## Pca2₁ ZrO$_2$ with 12.5% Gd on cation sites, compensated by vacancies on 3.12% of O sites, lattice-matched to the polar phase's (001) plane under -2% biaxial strain, own minimum-energy orientation, cation disorder from a single Zr$_{28}$Gd$_4$O$_{62}$ SQS
DFT-PBEsol results
remark: not checked against measurements
short lattice constant of the pseudocubic cell: 4.997 Å
intermediate pseudocubic lattice parameter: 5.173 Å
longest edge of the pseudocubic cell: 5.318 Å

## polar orthorhombic (Pca21) HfO2 with Sc on 6.25% of the cation sites and compensating vacancies on 1.56% of the O sites, clamped to the polar phase's (001) plane at +3% biaxial strain, in its own lowest orientation, one quasi-random Hf30Sc2O63 cell
DFT (LDA) results
remark: not checked against measurements
short lattice constant of the pseudocubic cell: 4.879 Å
intermediate pseudocubic lattice parameter: 5.126 Å
longest edge of the pseudocubic cell: 5.329 Å

## tetragonal (P42/nmc) ZrO2 with uncompensated vacancies on 3.12% of the O sites, clamped to the polar phase's (111) plane at -2% biaxial strain, in its own lowest orientation, Zr32O62 cell
DFT (LDA) results
remark: not checked against measurements
short lattice constant of the pseudocubic cell: 5.014 Å
intermediate pseudocubic lattice parameter: 5.035 Å
longest edge of the pseudocubic cell: 5.074 Å

## polar orthorhombic (Pca21) Hf0.5Zr0.5O2 with Sr on 3.12% of the cation sites and compensating vacancies on 1.56% of the O sites, clamped to the polar phase's (111) plane at -1% biaxial strain, in its own lowest orientation, one quasi-random Zr16Hf15SrO63 cell
r²SCAN+rVV10 results
remark: not checked against measurements
short lattice constant of the pseudocubic cell: 5.030 Å
intermediate pseudocubic lattice parameter: 5.069 Å
longest edge of the pseudocubic cell: 5.238 Å

## polar orthorhombic HfO$_2$ (Pca2₁) with N on 3.12% of anion sites, charge-compensated by vacancies on 1.56% of O sites, lattice-matched to the (001) plane of the polar phase at -2% biaxial strain, in its own lowest-energy orientation, Hf$_{32}$O$_{61}$N$_2$ supercell
r²SCAN+rVV10 results
remark: not checked against measurements
short lattice constant of the pseudocubic cell: 4.919 Å
intermediate pseudocubic lattice parameter: 5.123 Å
longest edge of the pseudocubic cell: 5.251 Å

## antipolar orthorhombic (Pbca) Hf$_{0.5}$Zr$_{0.5}$O$_2$ doped with 3.12 cat.% Ba, charge-compensated by oxygen vacancies on 1.56% of the O sites, lattice-matched to the polar phase's (111) plane under 0% biaxial strain, own minimum-energy orientation, cation disorder from a single Zr$_{16}$Hf$_{15}$BaO$_{63}$ SQS
DFT (LDA) results
remark: not checked against measurements
short lattice constant of the pseudocubic cell: 4.985 Å
intermediate pseudocubic lattice parameter: 5.051 Å
longest edge of the pseudocubic cell: 5.217 Å

## antipolar orthorhombic (Pbca) ZrO2 with Ga on 6.25% of the cation sites and compensating vacancies on 1.56% of the O sites, clamped to the polar phase's (111) plane at -1% biaxial strain, in its own lowest orientation, one quasi-random Zr30Ga2O63 cell
DFT-PBEsol results
remark: not checked against measurements
short lattice constant of the pseudocubic cell: 4.996 Å
intermediate pseudocubic lattice parameter: 5.056 Å
longest edge of the pseudocubic cell: 5.212 Å

## monoclinic ZrO$_2$, space group P21/c, with Sr on 6.25% and W on 6.25% of cation sites, fully relaxed Zr$_{28}$Sr$_2$W$_2$O$_{64}$ supercell, one special quasi-random structure
r²SCAN+rVV10 results
remark: not checked against measurements
short lattice constant of the pseudocubic cell: 5.148 Å
intermediate pseudocubic lattice parameter: 5.259 Å
longest edge of the pseudocubic cell: 5.285 Å

## o-Hf$_{0.5}$Zr$_{0.5}$O$_2$ (Pca2₁, polar), lattice-matched to the polar phase's (101) plane under -3% biaxial strain, own minimum-energy orientation, cation disorder from a single Hf$_{16}$Zr$_{16}$O$_{64}$ SQS
r²SCAN+rVV10 results
remark: not checked against measurements
short lattice constant of the pseudocubic cell: 4.889 Å
intermediate pseudocubic lattice parameter: 5.054 Å
longest edge of the pseudocubic cell: 5.251 Å

## antipolar orthorhombic (Pbca) HfO$_2$ doped with 12.5 cat.% Gd, charge-compensated by oxygen vacancies on 3.12% of the O sites, lattice-matched to the polar phase's (111) plane under 0% biaxial strain, own minimum-energy orientation, cation disorder from a single Hf$_{28}$Gd$_4$O$_{62}$ SQS
DFT-PBEsol results
remark: not checked against measurements
short lattice constant of the pseudocubic cell: 5.051 Å
intermediate pseudocubic lattice parameter: 5.120 Å
longest edge of the pseudocubic cell: 5.229 Å

## ZrO$_2$ in the tetragonal P42/nmc phase with 6.25% barium and 12.5% niobium substitution on the cation sublattice, fully relaxed Zr$_{26}$Nb$_4$Ba$_2$O$_{64}$ supercell, one special quasi-random structure
DFT (LDA) results
remark: not checked against measurements; the tetragonal cell is distorted, and is tetragonal only on average
short lattice constant of the pseudocubic cell: 5.090 Å
intermediate pseudocubic lattice parameter: 5.094 Å
longest edge of the pseudocubic cell: 5.242 Å

## tetragonal (P42/nmc) ZrO2 with Al on 12.5% of the cation sites and compensating vacancies on 3.12% of the O sites, clamped to the polar phase's (001) plane at 0% biaxial strain, in its own lowest orientation, one quasi-random Zr28Al4O62 cell
DFT-PBEsol results
remark: not checked against measurements; the tetragonal cell is distorted, and is tetragonal only on average
short lattice constant of the pseudocubic cell: 5.019 Å
intermediate pseudocubic lattice parameter: 5.052 Å
longest edge of the pseudocubic cell: 5.225 Å